Computed values

Compound & Space group & System & Method & Remark & Result \\
\hline
α-Al$_{2}$O$_{3}$(0001) (hydroxylated, bridging OH: 15.3 nm⁻²) & - & cell's unreacted O-H bonds (12, held in place) around the step O-H* + O-MoF5* → (O)2MoF4* + HF (earlier: MoF6 binds at O-H and loses F as HF), slab model with a cell area of 1.4 nm² & PBEsol Born charges & not checked against measurements; the product may have lower forms; rough, from few k-points & summed infrared intensity of their stretches (after the step, field normal to the surface) 88 km/mol \\
2H-WS$_{2}$ & #194 & chlorine substituting for sulfur (ClS) & DD-RSH-CAM & this method missed its lab check on levels & zero phonon line (hole capture at charge 0) 1.08 eV; relaxation energy (hole capture at charge 0) 0.41 eV; mean phonon energy (hole capture at charge 0) 23 meV; lower bound on the Huang Rhys factor (hole capture at charge 0) 17.6; classical barrier to nonradiative capture (hole capture at charge 0) 0.27 eV; emission peak if radiative (hole capture at charge 0) 0.67 eV \\
amorphous phase of In-Ga-Zn-O with 3:1:2 cation stoichiometry & - & Zn atom (bonded to 5 O; 3.90 Å from the defect) at an O vacancy holding one H (charge -1; as H on metal; the missing O was bonded to 3 In and 1 Zn; nearest metals In at 1.7 Å, In at 2.1 Å, In at 2.5 Å, In at 2.7 Å and Zn at 3.7 Å) & LAK on r2SCAN geometries & such values missed their lab check; a learned potential made the glass; it may ionize in a larger cell; metals trap two of the electrons, and in HSE06 such forms are almost never as stable as charge +1 & quadrupole coupling C_Q of ⁶⁷Zn -23.5 MHz \\
HCOO_ads on ruthenium (10$\bar{1}$1) & - & - & rev-vdW-DF2 & - & net Bader charge on the adsorbate -0.58 e; work function change on adsorption (one adsorbate per 0.93 nm²) -0.31 eV; highest harmonic wavenumber of the adsorbate 2968 cm-1 \\